{"formula": "rock-salt CaSe", "sg": "Fm3̄m, no. 225", "xc": "PBEsol+D3", "reciprocal of the direction-averaged inverse hole effective mass [m_e]": 0.366}
{"formula": "w-BN", "case": "biaxially strained by -1.6% in the (112̄0) plane", "xc": "PBE+D2", "reciprocal of the direction-averaged inverse hole effective mass [m_e]": 0.699}
{"formula": "magnesium zinc oxide (MgZnO₂)", "sg": "P4/mmm, no. 123", "xc": "PW91", "reciprocal of the direction-averaged inverse hole effective mass [m_e]": 0.771}
{"formula": "Sr₄TeS₃", "sg": "Pm3̄m, no. 221", "xc": "PBEsol", "reciprocal of the direction-averaged inverse hole effective mass [m_e]": 0.402, "Voigt–Reuss–Hill shear modulus [GPa]": 29.95, "Young's modulus (Voigt–Reuss–Hill average) [GPa]": 74.01, "highest Γ-point phonon frequency of the simulation cell [cm⁻¹]": 194.6, "enthalpy of mixing ΔH_mix from the Fm3̄m end members SrS and SrTe [meV atom⁻¹]": 84.31, "Poisson's ratio from the Hill-averaged bulk and shear moduli": 0.235}
{"formula": "beta-SiC", "case": "-1.6% [110] uniaxial strain", "xc": "PBE+D3(BJ)", "reciprocal of the direction-averaged inverse hole effective mass [m_e]": 0.509, "energy relative to the unstrained structure [meV atom⁻¹]": 4.053, "σ (uniaxial, tension positive) [GPa]": -7.767, "experiment": "unstrained SiC (3C, F-43m): hole mass 0.45 m_e"}
{"formula": "β-Li₃N", "xc": "TASK", "reciprocal of the direction-averaged inverse hole effective mass [m_e]": 1.249}
{"formula": "half-Heusler LuPdSb", "sg": "F-43m", "xc": "LAK", "reciprocal of the direction-averaged inverse hole effective mass [m_e]": 0.122}
{"formula": "InGa3P4", "sg": "P-4m2", "xc": "LDA", "reciprocal of the direction-averaged inverse hole effective mass [m_e]": 0.196}
{"formula": "cadmium zinc sulfide (CdZnS₂)", "sg": "P6₃mc, no. 186", "xc": "PBEsol", "reciprocal of the direction-averaged inverse hole effective mass [m_e]": 0.371}
{"formula": "rock-salt SrO", "xc": "PBEsol", "reciprocal of the direction-averaged inverse hole effective mass [m_e]": 0.801}
{"formula": "yttrium gallium nitride (YGaN₂)", "sg": "P4̄m2, no. 115", "case": "biaxially strained by -0.75% in the (110) plane", "xc": "PBEsol", "reciprocal of the direction-averaged inverse hole effective mass [m_e]": 1.370, "Voigt–Reuss–Hill shear modulus [GPa]": 32.32, "Young's modulus (Voigt–Reuss–Hill average) [GPa]": 90.03, "energy relative to the unstrained structure [meV atom⁻¹]": 0.618, "average in-plane stress (tensile positive) [GPa]": -0.897}
{"formula": "calcite CaCO3", "sg": "R-3c", "case": "at 20 GPa", "xc": "LDA", "reciprocal of the direction-averaged inverse hole effective mass [m_e]": 2.220}
{"formula": "wurtzite AlN", "sg": "P63mc", "case": "+2% biaxial strain in the (0001) plane, other dimensions held", "xc": "PBE", "reciprocal of the direction-averaged inverse hole effective mass [m_e]": 0.632, "energy relative to the unstrained structure [meV atom⁻¹]": 12.53, "average in-plane stress (tensile positive) [GPa]": 9.206}
{"formula": "scandium indium nitride (ScInN₂)", "sg": "P4̄m2, no. 115", "case": "biaxially strained by +1% in the (001) plane", "xc": "PBEsol", "reciprocal of the direction-averaged inverse hole effective mass [m_e]": 1.156, "Voigt–Reuss–Hill shear modulus [GPa]": 44.27, "Young's modulus (Voigt–Reuss–Hill average) [GPa]": 119.9, "C11 [GPa]": 227.4, "C12 [GPa]": 78.09}
{"formula": "B3 BeS", "case": "+0.8% [111] uniaxial strain", "xc": "r²SCAN", "reciprocal of the direction-averaged inverse hole effective mass [m_e]": 0.481, "energy relative to the unstrained structure [meV atom⁻¹]": 0.556, "σ (uniaxial, tension positive) [GPa]": 1.573}
{"formula": "Mg₄Te₃Se", "sg": "Cm, no. 8", "xc": "GLLB-SC", "reciprocal of the direction-averaged inverse hole effective mass [m_e]": 0.578}
{"formula": "ZrSiC₂", "sg": "R3m, no. 160", "xc": "PBEsol+SOC", "reciprocal of the direction-averaged inverse hole effective mass [m_e]": 0.723}
{"formula": "hexagonal La2O2S", "sg": "P-3m1", "xc": "PBE", "reciprocal of the direction-averaged inverse hole effective mass [m_e]": 1.614}
{"formula": "2H-SnS₂", "sg": "P3̄m1, no. 164", "case": "biaxially strained by -2% in the (0001) plane", "xc": "PBE+rVV10L", "reciprocal of the direction-averaged inverse hole effective mass [m_e]": 0.566, "energy relative to the unstrained structure [meV atom⁻¹]": 8.936, "average in-plane stress (tensile positive) [GPa]": -3.080}
{"formula": "indium aluminum nitride (InAlN₂)", "sg": "P3m1, no. 156", "xc": "PW91", "reciprocal of the direction-averaged inverse hole effective mass [m_e]": 0.424}
{"formula": "Zr2N2S", "sg": "P-3m1", "case": "-1% biaxial strain in the (0001) plane", "xc": "PBE", "reciprocal of the direction-averaged inverse hole effective mass [m_e]": 0.406, "energy relative to the unstrained structure [meV atom⁻¹]": 3.082, "average in-plane stress (tensile positive) [GPa]": -3.389}
{"formula": "sodium lithium antimonide (NaLi₅Sb₂)", "sg": "P3m1, no. 156", "xc": "PBEsol", "reciprocal of the direction-averaged inverse hole effective mass [m_e]": 0.423, "Voigt–Reuss–Hill shear modulus [GPa]": 20.83, "Young's modulus (Voigt–Reuss–Hill average) [GPa]": 49.88, "highest Γ-point phonon frequency of the simulation cell [cm⁻¹]": 386.7, "enthalpy of mixing ΔH_mix from the P63/mmc end members Na₃Sb and Li₃Sb [meV atom⁻¹]": 16.09, "Poisson's ratio from the Hill-averaged bulk and shear moduli": 0.198}
{"formula": "AlBP₂", "sg": "P4̄m2, no. 115", "xc": "r²SCAN", "reciprocal of the direction-averaged inverse hole effective mass [m_e]": 0.319}
{"formula": "Zn2STe", "sg": "R3m", "case": "-1.5% uniaxial strain along [0001]", "xc": "PBE+U", "reciprocal of the direction-averaged inverse hole effective mass [m_e]": 0.244, "energy relative to the unstrained structure [meV atom⁻¹]": 1.617, "σ (uniaxial, tension positive) [GPa]": -1.380}
{"formula": "Ca₃NSb", "sg": "Pm3̄m, no. 221", "case": "biaxially strained by -2% in the (111) plane", "xc": "PBE", "remark": "doubtful: the gap is so narrow that the bands may be inverted", "reciprocal of the direction-averaged inverse hole effective mass [m_e]": 0.136}
{"formula": "potassium magnesium hydride (KMgH₃)", "sg": "Pm3̄m, no. 221", "case": "-2.25% [111] uniaxial strain", "xc": "PBE", "reciprocal of the direction-averaged inverse hole effective mass [m_e]": 0.700}
{"formula": "alpha-GeTe", "sg": "R3m", "case": "-2% biaxial strain in the (0001) plane", "xc": "GLLB-SC", "reciprocal of the direction-averaged inverse hole effective mass [m_e]": 0.205, "experiment": "GeTe (R3m): hole mass 0.3 m_e (2e+20 carriers per cm³, density-of-states)"}
{"formula": "indium gallium aluminum arsenide (InGa₂AlAs₄)", "sg": "P4̄m2, no. 115", "xc": "SCAN", "reciprocal of the direction-averaged inverse hole effective mass [m_e]": 0.119}
{"formula": "AlBN₂", "sg": "P4̄m2, no. 115", "case": "under +4.5% shear between [001] and [100]", "xc": "PBE", "reciprocal of the direction-averaged inverse hole effective mass [m_e]": 1.239}
{"formula": "lead sulfide (PbS)", "sg": "P6₃/mmc, no. 194", "xc": "SCAN", "reciprocal of the direction-averaged inverse hole effective mass [m_e]": 0.280, "experiment": "PbS (Fm-3m): hole mass 0.1 m_e"}
{"formula": "ScAlNAs", "sg": "P3m1", "xc": "PW91", "reciprocal of the direction-averaged inverse hole effective mass [m_e]": 0.306}
{"formula": "antifluorite Li₂Se", "sg": "Fm3̄m, no. 225", "xc": "PBEsol+SOC", "reciprocal of the direction-averaged inverse hole effective mass [m_e]": 0.536}